DFT results

[r2SCAN-D4//PBE0-D3(BJ)] gas-phase reaction VBr4 → VBr3 + Br (remark: the program warned about an electronic state): bond dissociation enthalpy at 298 K = 275.3 kJ/mol
[ωB97M-V//r2SCAN+rVV10] BH3 adsorbed on bare monoclinic ZrO2(-111), coverage 0.75 per nm², intact (remark: not checked against measurements; counts from the monomer, though the vapour can be largely dimers): adsorption energy (negative if bound) = -2.30 eV
[harmonic transition-state theory on r2SCAN+rVV10//rev-vdW-DF2] adsorbed SiCl + adsorbed H → adsorbed HCl + adsorbed Si over W(110) (remark: the same calculation in rev-vdW-DF2 missed its lab check on barriers; only an estimate, as no saddle converged): log10 of the forward rate constant in s⁻¹ (200 °C, per site at unit coverages) = -13.1, log10 of the forward rate constant in s⁻¹ (300 °C, per site at unit coverages) = -8.4, log10 of the forward rate constant in s⁻¹ (400 °C, per site at unit coverages) = -5.1, log10 of the backward rate constant in s⁻¹ (300 °C, per site at unit coverages) = 7.0
[ωB97M-V//ωB97X-D3(BJ)] intermediate structure in the gas-phase conversion of Ru(CH2CHCHCH2)(CO)2 and SiH2Cl2 into RuH(CH2CHCHCH2)(SiHCl2)(CO)2 by oxidative addition, on the singlet surface, new bonds made with the old ones still present (remark: not checked against measurements): enthalpy at 298 K relative to the separated reactants = -139.8 kJ/mol